{"formula": "gaseous AlMe2(OMe)", "case": "name: methoxodimethylaluminium", "xc": "B2GP-PLYP-D3(BJ)//ωB97X-D3(BJ)", "remark": "not checked against measurements; the ion is at best metastable", "adiabatic electron affinity [eV]": -0.14, "anion vertical detachment energy [eV]": 0.66}
{"formula": "gaseous GaO", "case": "name: gallium monoxide", "xc": "ωB97M-V//ωB97X-D3(BJ)", "adiabatic electron affinity [eV]": 2.51}
{"formula": "gaseous Ti(SH)4", "case": "name: tetrakis(sulfanyl)titanium", "xc": "CCSD(T)//ωB97X-D3(BJ)", "remark": "not checked against measurements; a large triples correction", "adiabatic electron affinity [eV]": 2.32, "anion vertical detachment energy [eV]": 2.70}
{"formula": "gaseous SOBr", "case": "name: bromooxosulfur", "xc": "PBE0-D3(BJ)//ωB97X-D3(BJ)", "remark": "not checked against measurements; a ground state's spin is unsure", "adiabatic electron affinity [eV]": 1.93, "anion vertical detachment energy [eV]": 3.76}
{"formula": "gaseous CH2BrCH2", "xc": "ωB97M-V//ωB97X-D3(BJ)", "remark": "not checked against measurements", "adiabatic electron affinity (the anion is in loosely held pieces) [eV]": 3.18}
{"formula": "gaseous SiEtF3", "case": "name: ethyltrifluorosilane", "xc": "r2SCAN-D4//ωB97X-D3(BJ)", "remark": "this method's mean absolute error is over its lab check's limit; the ion is at best metastable; a dipole-bound anion wouldn't show in this basis", "adiabatic electron affinity [eV]": -0.76}
{"formula": "gaseous ScCp2", "case": "name: bis(cyclopentadienyl)scandium", "xc": "ωB97M-V//ωB97X-D3(BJ)", "remark": "not checked against measurements; a ground state's spin is unsure; more diffuse functions might bind the anion more; the ion is at best metastable", "adiabatic electron affinity [eV]": -0.15, "anion vertical detachment energy [eV]": 0.00}
{"formula": "gaseous ZnH(NH2)", "case": "name: amidohydridozinc", "xc": "PBE0-D3(BJ)//ωB97X-D3(BJ)", "remark": "not checked against measurements; more diffuse functions might bind the anion more; the ion is at best metastable", "adiabatic electron affinity [eV]": -0.30, "anion vertical detachment energy [eV]": 0.29}
{"formula": "gaseous CHFCl2", "case": "name: dichlorofluoromethane", "xc": "ωB97M-V//ωB97X-D3(BJ)", "remark": "not checked against measurements", "adiabatic electron affinity (the anion is in loosely held pieces) [eV]": 0.70}
{"formula": "gaseous GaH2(NH2)", "case": "name: amidodihydridogallium", "xc": "B2GP-PLYP-D3(BJ)//ωB97X-D3(BJ)", "remark": "not checked against measurements; the ion is at best metastable", "adiabatic electron affinity [eV]": -0.22, "anion vertical detachment energy [eV]": 0.53}
{"formula": "gaseous FeI2(CO)2", "case": "name: dicarbonyldiiodoiron", "xc": "B2GP-PLYP-D3(BJ)//ωB97X-D3(BJ)", "remark": "not checked against measurements; a ground state's spin is unsure; spin-contaminated", "adiabatic electron affinity [eV]": 2.82}
{"formula": "gaseous Si(tBu)Cl3", "case": "name: (tert-butyl)trichlorosilane", "xc": "PBE0-D3(BJ)//ωB97X-D3(BJ)", "remark": "this method's mean absolute error is over its lab check's limit", "adiabatic electron affinity [eV]": 0.30}
{"formula": "gaseous B(CH2SiMe3)Cl2", "case": "name: dichloro(trimethylsilylmethyl)borane", "xc": "ωB97M-V//ωB97X-D3(BJ)", "remark": "not checked against measurements; the ion is at best metastable", "adiabatic electron affinity [eV]": -0.08, "anion vertical detachment energy [eV]": 1.03}
{"formula": "gaseous Zr(NHMe)4", "case": "name: tetrakis(methylamido)zirconium", "xc": "ωB97M-V//ωB97X-D3(BJ)", "remark": "not checked against measurements; more diffuse functions might bind the anion more; the ion is at best metastable", "adiabatic electron affinity [eV]": -0.56, "anion vertical detachment energy [eV]": 0.17}
{"formula": "gaseous InMe3(NH3)", "case": "name: amminetrimethylindium", "xc": "CCSD(T)//ωB97X-D3(BJ)", "remark": "not checked against measurements; the ion is at best metastable; a dipole-bound anion wouldn't show in this basis", "adiabatic electron affinity (the anion is in loosely held pieces) [eV]": -0.17}
{"formula": "gaseous SiFClBr2", "case": "name: dibromochlorofluorosilane", "xc": "CCSD(T)//ωB97X-D3(BJ)", "remark": "not checked against measurements", "adiabatic electron affinity [eV]": 0.92, "anion vertical detachment energy [eV]": 2.76}
{"formula": "gaseous CF3CCF3", "xc": "ωB97M-V//ωB97X-D3(BJ)", "remark": "not checked against measurements", "adiabatic electron affinity [eV]": 3.12}
{"formula": "gaseous Ni(C2H4)(CO)3", "case": "name: tricarbonyl(ethylene)nickel", "xc": "PBE0-D3(BJ)//ωB97X-D3(BJ)", "remark": "not checked against measurements", "adiabatic electron affinity (the anion is in loosely held pieces) [eV]": 0.63, "anion vertical detachment energy (the anion is in loosely held pieces) [eV]": 1.37}
{"formula": "gaseous Te", "case": "name: tellurium atom", "xc": "ωB97M-V//ωB97X-D3(BJ)", "remark": "not checked against measurements", "adiabatic electron affinity [eV]": 1.90}
{"formula": "gaseous acnac", "case": "name: the neutral radical of the 4-methylamino-3-penten-2-onato ligand", "xc": "PBE0-D3(BJ)//ωB97X-D3(BJ)", "remark": "this method's mean absolute error is over its lab check's limit", "adiabatic electron affinity [eV]": 2.21}
{"formula": "gaseous OsOCl", "case": "name: chlorooxoosmium", "xc": "ωB97M-V//ωB97X-D3(BJ)", "remark": "not checked against measurements; spin-contaminated", "adiabatic electron affinity [eV]": 2.28, "anion vertical detachment energy [eV]": 2.80}
{"formula": "gaseous Se2", "case": "name: diselenium", "xc": "ωB97M-V//ωB97X-D3(BJ)", "adiabatic electron affinity [eV]": 1.95}
{"formula": "gaseous RuH(CO)", "case": "name: carbonylhydridoruthenium", "xc": "B2GP-PLYP-D3(BJ)//ωB97X-D3(BJ)", "remark": "not checked against measurements; a ground state's spin is unsure; spin-contaminated", "adiabatic electron affinity [eV]": 1.04, "anion vertical detachment energy [eV]": 2.00}
{"formula": "gaseous GaH(NH3)", "case": "name: amminehydridogallium", "xc": "ωB97M-V//ωB97X-D3(BJ)", "remark": "not checked against measurements; the ion is at best metastable; a dipole-bound anion wouldn't show in this basis", "adiabatic electron affinity (the anion is in loosely held pieces) [eV]": -0.12}